Calculated properties

Compound & Space group & System & Method & Remark & Result \\
\hline
Ge & No. 227 & interstitial Ar at the coherent twin boundary on (111), charge q = 0, vs. its ground-state bulk site & r2SCAN (VASP) & not checked against measurements & relative energy of the site adjacent to 6 germanium atoms at a distance of 0.0 Å from the middle of the fault -1.453 eV; relative energy of the site adjacent to 4 germanium atoms at a distance of 2.9 Å from the middle of the fault 0.007 eV; relative energy of the site adjacent to 4 germanium atoms at a distance of 7.0 Å from the middle of the fault 0.002 eV \\
SiC & P63mc & Ti on Si's site at the stacking fault (4,1) on (0001), 4H polytype, Zhdanov numbers counted towards the Si face, charge 0, relative to its cubic site in the bulk & PBEsol on rescaled r2SCAN geometries (VASP) & not checked against measurements & segregation energy in a cubic-stacked layer 0.3 Å from the fault centre towards the cation face 0.064 eV; E_site (cubic stacking, 2.2 Å from the fault midplane toward the anion face) 0.074 eV; E_site (cubic stacking, 4.7 Å from the fault midplane toward the anion face) 0.005 eV \\
As1 Ga1 & No. 216 & Sc on Ga's site at the coherent twin boundary on (111), rotation twin boundary, defect charge 0, with respect to the same defect in the bulk & r2SCAN (VASP) & not checked against measurements & relative energy of the site in a hexagonally stacked layer 1.2 Å from the fault centre towards the anion-terminated face -0.059 eV; segregation energy in a cubic-stacked layer 2.0 Å from the fault centre towards the cation face -0.064 eV; E_site (cubic stacking, 4.5 Å from the fault midplane toward the anion face) -0.005 eV; segregation energy in a cubic-stacked layer 5.3 Å from the fault centre towards the cation face 0.002 eV \\